Computed values

| Formula | Symmetry | Method | Result |
|---|---|---|---|
| TiRhPdAu | Pmmm | DFT-r2SCAN | 5d orbital population per Au atom (occupied states) 9.6; DOS-weighted average of E − EF over occupied Au 5d states -5.60 eV |
| RhFeHfSc | P4mm | DFT-r2SCAN | ΔHf -0.55 eV/atom |